Simulation summary

| crystal | symmetry | case | method | remark | result |
|---|---|---|---|---|---|
| Co₁₅Ga₂Y₂ | #166 | (011̄5)-oriented surface | r2SCAN | - | specific surface energy 2.05 J m⁻² |
| Nb4AlC2 | Cmcm | - | PBEsol | - | calculated density 7.28 g/cm³; N(E_F) 0.43 per eV per atom |
| monoclinic Li₂O₃Zr | - | gap: HSE06, wavelength: 589, thickness: 500 | r2SCAN | - | theoretical Kane parameter E_p for the transition across the lowest direct bandgap 0.05 eV |
| CaCd2O3 | P-3m1 | - | HSE06 | - | theoretical minimum vertical gap between the valence and conduction bands 2.33 eV |
| AgCaIn₄ | #63 | - | r2SCAN | - | bulk elastic modulus 51 GPa |
| Pr2GaAl2Ge | Pmm2 | - | r2SCAN+rVV10 | - | elongation of the equilibrium crystal habit 1.04; flatness of the minimum-surface-energy crystal shape 1.015; average surface energy γ_avg of the Wulff particle 1.24 J m⁻²; 5 nm particle formation energy -0.480 eV per atom; Wulff crystal sphericity 0.93 |
| ClCuO₂Sr₂ | #166 | - | HSE06 | - | theoretical minimum vertical gap between the valence and conduction bands 4.28 eV; theoretical band gap with SOC 4.18 eV |
| Ge₅La₂ | #65 | - | r2SCAN+rVV10 | with most of the surface rearranged | elongation of the equilibrium crystal habit 1.12; flatness of the minimum-surface-energy crystal shape 1.006; largest {hkl} Wulff area fraction 40 %; average surface energy γ_avg of the Wulff particle 0.86 J m⁻²; 5 nm particle formation energy -0.426 eV per atom; Wulff crystal sphericity 0.94 |
| Mg₃Mo₂O₉ | #62 | spin-unpolarized | r2SCAN | - | calculated density 3.44 g/cm³; cohesive energy E_c 5.53 eV per atom |
| LaNi3Cu2 | P6/mmm | (21-32) surface, no spin | PBEsol | - | vacuum work function 3.89 eV |
| K₂Se₃Si | #2 | - | r2SCAN+rVV10 | - | cell volume per atom 30.0 Å^3/atom |
| ScIrO4 | P2/c | - | r2SCAN | - | bulk elastic modulus 194 GPa |
| NaO₄ScSn | #26 | - | r2SCAN+rVV10 | - | total magnetic moment per atom 0.00 μ_B/atom |
| Pm₃Si₅ | #43 | - | r2SCAN | - | calculated density 5.49 g/cm³; formation energy ΔE_cp relative to the most competing phases 3 meV per atom; N(E_F) 0.49 per eV per atom |
| AgCuCdSiTe4 | I-4 | - | r2SCAN+rVV10 | - | cell volume per atom 29.2 Å^3/atom |
| ErIrNi | #74 | - | r2SCAN | - | cell volume per atom 16.0 Å^3/atom |